First-principles data

[r2SCAN+rVV10] CaMg₅(CO₃)(PO₄)₃(OH) in P-1: E(VB) − E(VB−1) = 0.00 eV
[r2SCAN meta-GGA] Na₂MgF₄ in Pbam: E(VB) − E(VB−1) = 0.00 eV
[r2SCAN+rVV10] CaZnBr4 in Cmcm: E(VB) − E(VB−1) = 0.00 eV
[r2SCAN meta-GGA] Ag5VO4F2 in Amm2: E(VB) − E(VB−1) = 0.34 eV
[r2SCAN meta-GGA] CuMo₂SbO₈ in C2/c: E(VB) − E(VB−1) = 0.00 eV
[r2SCAN+rVV10] Cs₂PtBr₃Cl in Amm2: E(VB) − E(VB−1) = 0.00 eV
[r2SCAN meta-GGA] Bi₂TiO₅ in C2/c: E(VB) − E(VB−1) = 0.00 eV
[r2SCAN meta-GGA] Cs₂RbKV₂O₇ in C2/m: E(VB) − E(VB−1) = 0.00 eV
[r2SCAN meta-GGA] RhGeSbO₆ in P-31c: E(VB) − E(VB−1) = 0.29 eV
[r2SCAN meta-GGA] ScAlTeO6 in P-31c: E(VB) − E(VB−1) = 0.00 eV
[r2SCAN meta-GGA] CsAlBP₂O₈(OH) in P2₁/c: E(VB) − E(VB−1) = 0.00 eV
[r2SCAN+rVV10] BeIn₂Se₄ in I-4: E(VB) − E(VB−1) = 0.00 eV
[r2SCAN meta-GGA] CaScH5 in C2/c: E(VB) − E(VB−1) = 1.32 eV
[r2SCAN meta-GGA] BaZnTe₂O₇ in Ama2: E(VB) − E(VB−1) = 0.00 eV
[r2SCAN+rVV10] alpha-tetraphosphorus tetrasulfide: E(VB) − E(VB−1) = 0.01 eV
[r2SCAN+rVV10] Cs₂CaCuBr₅ in Cmc2₁: E(VB) − E(VB−1) = 0.00 eV
[r2SCAN+rVV10] CrZr6I12 in R-3: E(VB) − E(VB−1) = 0.00 eV
[r2SCAN+rVV10] Sr₃NbAs₃O in Pnma: E(VB) − E(VB−1) = 0.00 eV
[r2SCAN+rVV10] NaLuPo2 in R-3m: E(VB) − E(VB−1) = 0.00 eV
[r2SCAN meta-GGA] Y2Si3O3N4 in P-421m: E(VB) − E(VB−1) = 0.39 eV
[r2SCAN+rVV10] silver cadmium iodide in I-42m: E(VB) − E(VB−1) = 0.00 eV
[r2SCAN+rVV10] C₁₄H₁₉NO₄S in P2₁: E(VB) − E(VB−1) = 0.00 eV
[r2SCAN+rVV10] ordered SnSe₁.₅S₀.₅ in R-3m: E(VB) − E(VB−1) = 0.05 eV
[r2SCAN+rVV10] CsNb₄Br₁₁ in Pmma: E(VB) − E(VB−1) = 0.00 eV
[r2SCAN+rVV10] BaAs2Te2Se6 in P-1: E(VB) − E(VB−1) = 0.57 eV
[r2SCAN+rVV10] K₂NaInAs₂ in Ibam: E(VB) − E(VB−1) = 0.05 eV
[r2SCAN meta-GGA] Rb₂NaCo(CN)₆ in P2₁/c: E(VB) − E(VB−1) = 0.00 eV
[r2SCAN+rVV10] K3SmTb2Te6 in C2/m: E(VB) − E(VB−1) = 0.00 eV
[r2SCAN+rVV10] Ta₄S₉Br₈ in I4mm: E(VB) − E(VB−1) = 0.61 eV
[r2SCAN+rVV10] RbNaAgAs in P2₁/m: E(VB) − E(VB−1) = 0.00 eV
[r2SCAN+rVV10] RbTlHgBr₄ in P2₁/m: E(VB) − E(VB−1) = 0.00 eV
[r2SCAN meta-GGA] δ-yttrium sulfide: E(VB) − E(VB−1) = 0.13 eV